1. Ge5Si (P31m), Ga substituting for Si, 1 in 6: MACE-MPA-0 (machine-learned potential) ΔE_sub 0.03 eV
2. Pd2B (Pnnm), Zn substituting for Pd, 1 in 16: HSE06 ΔE_sub 1.24 eV
3. K2NiF4-type Ca2SiO4 (I4/mmm), Mg substituting for Ca, 1 in 10: LDA (remark: doubtful: it includes the strain energy of another functional's geometry) ΔE_sub 2.02 eV
4. Sc3SiTe2 (C2/m), P substituting for Te (site 2 of 3), 1 in 12: r2SCAN ΔE_sub -0.15 eV
5. SrMo6Se8 (R-3), Cl substituting for Se (3-fold site), 1 in 16: optPBE-vdW (remark: doubtful: it includes the strain energy of another functional's geometry) ΔE_sub -0.86 eV
6. CuRhGe (P-62m, #189), aluminum incorporated on the germanium sublattice (next to 6 Cu and 3 Rh), 1 in 9: AM05 (remark: doubtful: it includes the strain energy of another functional's geometry) ΔE_sub -0.39 eV
7. BiIO4 (Pca21), H substituting for O (site 2 of 4), 1 in 16: OFR2 (remark: doubtful: it includes the strain energy of another functional's geometry) ΔE_sub 3.01 eV
8. Pd9Ag2Sn (P4/mmm), Cd substituting for Sn, 1 in 4: r2SCAN+D3(BJ)-ATM ΔE_sub 0.81 eV
9. MgLaRu (P31m, #157), gold incorporated on the ruthenium sublattice (next to 3 La and 6 Mg), 1 in 9: PBEsol ΔE_sub -2.27 eV
10. Cs2NbBr2I4 (I4/mmm, #139), tantalum incorporated on the niobium sublattice, 1 in 4: vdW-DF-C09 (remark: doubtful: it includes the strain energy of another functional's geometry) ΔE_sub 0.31 eV
11. YAgPd6O8 (Pm-3, #200), nitrogen incorporated on the oxygen sublattice, 1 in 16: r2SCAN+D3(BJ) (remark: doubtful: it includes the strain energy of another functional's geometry) ΔE_sub 2.81 eV
12. tau-manganese aluminum, bismuth incorporated on the manganese sublattice, 1 in 16: r2SCAN ΔE_sub 3.46 eV
13. PdNiGe (P4/nmm, #129), lead incorporated on the palladium sublattice, 1 in 8: MS-B86bl (remark: doubtful: it includes the strain energy of another functional's geometry) ΔE_sub 3.57 eV
14. RbAuI4O12 (C2, #5), molybdenum incorporated on the iodine sublattice (site 1 of 2), 1 in 8: r2SCAN (remark: doubtful: it includes the strain energy of another functional's geometry) ΔE_sub -5.45 eV
15. LiUO3 (R3c, #161), mercury incorporated on the lithium sublattice, 1 in 8: r2SCAN (remark: doubtful: it includes the strain energy of another functional's geometry) ΔE_sub 5.31 eV
16. Ti4AgIn3 (Fmmm, #69), cadmium incorporated on the indium sublattice (next to 4 Ag and 8 Ti), 1 in 12: HSE06 (remark: doubtful: it includes the strain energy of another functional's geometry) ΔE_sub 0.72 eV
17. Zr2Pt9Sn (P4/mmm), Cu substituting for Pt (site 2 of 4), 1 in 18: HSE06 ΔE_sub 1.24 eV
18. LaY2Ga6 (P-31m, #162), aluminum incorporated on the gallium sublattice, 1 in 18: SG4 ΔE_sub 0.41 eV
19. ScCuZnAl (F-43m, #216), titanium incorporated on the scandium sublattice, 1 in 8: MACE-MPA-0 (machine-learned potential) ΔE_sub 0.68 eV
20. Ba2WO3F4 (Cc), Br substituting for F (site 3 of 4), 1 in 16: HSE06 ΔE_sub 2.98 eV
21. In5GaP5As (P3m1, #156), antimony incorporated on the phosphorus sublattice (site 4 of 5), 1 in 20: r2SCAN ΔE_sub 0.76 eV
22. chalcopyrite copper indium telluride, mercury incorporated on the copper sublattice, 1 in 10: AM05 (remark: doubtful: it includes the strain energy of another functional's geometry) ΔE_sub 0.36 eV
23. Hg2Zn2SeTe3 (R3m), As substituting for Se, 1 in 4: PBEsol ΔE_sub 1.22 eV
24. ordered Ta0.75Nb0.25Mo (P4/mmm, #123), titanium incorporated on the tantalum sublattice (site 3 of 3), 1 in 12: PET-MAD-S 1.6 (machine-learned potential) ΔE_sub 0.24 eV